BaMn2F6 (space group P-31m), (10-10) surface, ending in 2 F over Mn / r2SCAN+U / out-of-plane displacement of outer fluorine atoms (positive away from the slab centre) -0.04 Å